SrSi4O9 (P-6c2) / GGA-PBEsol / net magnetic moment 0.00 μB per atom
CsAu2Zn2 (I4/mmm) / r²SCAN+rVV10 / net magnetic moment 0.00 μB per atom